First-principles data

Q: What does r²SCAN give for CsAsF6 (space group R-3)?
A: The electron effective mass in the ab plane is 0.87 m₀ and the electron effective mass along [001] is 1.1 m₀.

Q: What does r2SCAN+rVV10 give for PmCl3 (promethium chloride) (space group P63/mmc)?
A: The electron effective mass in the ab plane is 1.2 m₀ and the electron effective mass along [001] is 0.51 m₀.

Task: estimate the r²SCAN result for Li5NCl2 (space group R-3m).
Answer: electron effective mass in the ab plane 0.53 m₀ and electron effective mass along [001] 0.40 m₀

Q: What does r2SCAN+rVV10 give for AgSbCl4 (space group C2/c)?
A: The electron effective mass perpendicular to the ab plane is 0.60 m₀, the effective electron mass in the a direction is 2.6 m₀ and the m_e*[010] is 4.5 m₀.

Task: estimate the r2SCAN+rVV10 result for LiGeVTe3 (space group P21/m).
Answer: m_e*[010] 4.2 m₀ and electron effective mass at 14° from the normal to the ab plane 25 m₀

Task: estimate the r²SCAN result for Ce2PuO6 (cerium plutonium oxide) (space group P-3m1).
Answer: electron effective mass in the ab plane 6.3 m₀ and electron effective mass along [001] 17 m₀

Q: What does r2SCAN+U+rVV10 give for RbCaFe2Br8 (rubidium calcium iron bromide) (space group P-1)?
A: The electron effective mass at 16° from the normal to the ab plane is 26 m₀.

Q: What does r²SCAN give for LiSiBS4 (space group I-4)?
A: The electron effective mass in the ab plane is 0.58 m₀ and the electron effective mass along [001] is 0.37 m₀.